{"formula": "YGaCO", "sg": "R-3m", "xc": "HSE06", "volume per atom [Å^3/atom]": 14}